Task: estimate the r2SCAN+rVV10 result for P4/nmm TaMoN(001) on P43212 ZnP2(001).
Answer: minimum interfacial distance 2.10 angstrom and interface dipole (ID) -1.13 eV

Q: What does r2SCAN+rVV10 give for hexagonal Nb2GaC (0001) on top of cubic MgS (100)?
A: The minimum interfacial distance is 2.65 angstrom and the interface dipole (ID) is 2.70 eV.

Task: estimate the r2SCAN+rVV10 result for Fm-3m Ag(111) on P63/mmc BaNiO3(10-10).
Answer: minimum interfacial distance 2.38 angstrom and interface dipole (ID) 2.03 eV

Q: What does r2SCAN+rVV10 give for P6/mmm TaB2(10-12) on Pa-3 MgTe2(100)?
A: The minimum interfacial distance is 2.53 angstrom and the interface dipole (ID) is -0.43 eV.